Computed values

| compound | symmetry | case | functional | result |
|---|---|---|---|---|
| strontium hafnium titanium oxide (Sr4HfTi3O12) | Cmmm, #65 | (100) surface | r2SCAN+rVV10 | surface formation energy 1.43 J/m2 |
| silver copper manganese oxide (Ag2CuMnO4) | C2/m, #12 | - | r2SCAN+U | modulus of rigidity 35 GPa; modulus of elasticity in tension 98 GPa |
| Pt3Cu4Zn | Immm | - | r²SCAN | charge-current spin polarization P_j (majority spin positive) 0.00 %; lowest intraband plasma frequency over all polarization directions 4.46 eV; maximum plasma frequency over all directions 5.68 eV; ρ_0λ 13.8 10⁻¹⁶ Ω m²; ρ_0λ along the optimal transport axis 11.7 10⁻¹⁶ Ω m²; resistivity–mean free path product along the least favorable axis 16.7 10⁻¹⁶ Ω m² |
| Ga2Ge2O7 | P21/c | - | HSE06 | calculated minimum vertical gap between the valence and conduction bands 4.52 eV |
| YRhGa3Ge | I4/mmm | - | r²SCAN | ρ_calc 7.43 g cm⁻³; formation energy ΔE_cp relative to the most competing phases 184 meV/atom; atomisation energy per atom 4.19 eV/atom; electronic density of states at the Fermi level N(E_F) 0.38 per eV per atom |
| lanthanum yttrium scandium oxide (LaY3Sc4O12) | Pm, #6 | - | r²SCAN | ρ_calc 5.15 g cm⁻³; formation energy ΔE_cp relative to the most competing phases 20 meV/atom; atomisation energy per atom 7.16 eV/atom |
| Ba3Ga3NbSi2O14 | P321 | (10-10) surface | r²SCAN | valence band maximum below the vacuum level 5.65 eV |
| mercury cadmium sulfide (HgCd2S3) | Cmc21, #36 | temperature: 300, bands: hse06, carriers: holes, doping: 19 | perturbation theory (r2SCAN) | high-frequency dielectric constant used as input to AMSET 6.3 |
| Ba3Sn2 intermetallic | P43212, #96 | - | r²SCAN | high-frequency dielectric constant ε_∞ (r2SCAN) 18.80 |
| terbium vanadium oxide (TbVO3) | Pnma, #62 | - | r²SCAN | heat of formation -3.32 eV/atom |
| chalcopyrite CdSnP2 | I-42d | (114) surface | r2SCAN+rVV10 | surface formation energy 0.93 J/m2 |
| MgAuIn | F-43m | - | the Boltzmann equation for a metal (r2SCAN, scaled by Ziman's formula, with PBEsol's spin-orbit correction) | ρ_ph(77 K) from Ziman's formula (r2SCAN, with any SOC correction) 1.20 uOhm cm |
| YHf2Ru3 intermetallic | P-3m1, #164 | - | Meep, on r2SCAN | image contrast of the mask's dense lines 94.4 %; mask's best-focus shift between two pitches 6.5 nm |
| bismuth zinc vanadium oxide (BiZn2VO6) | P-1, #2 | - | r²SCAN | high-frequency dielectric constant ε_∞ (r2SCAN) 4.60 |
| Ba3As2P | P-62m | - | AMSET without the carriers' screening of phonons (r2SCAN's bands fitted to HSE06's, with spin-orbit coupling) | n-type carrier mobility at 600 K computed with AMSET 36 cm²/Vs; n-type PF_max at 600 K calculated with AMSET 6.0 μW/(cm K²); n-type Seebeck coefficient S (10¹⁹ cm⁻³, 600 K, AMSET) -281 μV K⁻¹; zT_max (n-type, 600 K, assumed κ_lat) 0.28; second-best-axis μ_n at 600 K computed with AMSET 9 cm²/Vs; inverse electron lifetime due to polar phonons in the impurity-free crystal at 600 K 153.7 per ps |
| Zn4TeSe2S | I-42m | gap: G0W0 | MPB, on r2SCAN+rVV10 with the gap of G₀W₀@r2SCAN | short-wavelength limit of anomalous group-velocity dispersion in a waveguide 708 nm |